Crystal  Symmetry  Case  Theory  Result
orthorhombic Mo6Nb5Ti  Immm  neutral niobium antisite on the molybdenum site (next to 6 Nb and 2 Ti), 24-atom cell  r²SCAN  near-Fermi-level density of states (DOS, window half-width ≈ 0.4 eV) 0.892 states/eV per atom
monoclinic InZn6Cu6  C2/m  neutral indium antisite on the copper site (site 2 of 2), 26-atom cell  HSE03  near-Fermi-level density of states (DOS, window half-width ≈ 0.4 eV) 0.171 states/eV per atom
tetragonal Al3MoTi4  P4/mmm  neutral aluminum antisite on the molybdenum site, 32-atom cell  r2SCAN+D3(BJ)-ATM  near-Fermi-level density of states (DOS, window half-width ≈ 0.4 eV) 0.776 states/eV per atom
rhombohedral Al4NiPtCo2  R-3m  neutral missing cobalt atom, 32-atom cell  HSE  near-Fermi-level density of states (DOS, window half-width ≈ 0.4 eV) 0.227 states/eV per atom; spin polarization around the Fermi energy 12.32 %; total magnetization of the cell 9.548 Bohr magnetons; maximum local spin moment 1.560 Bohr magnetons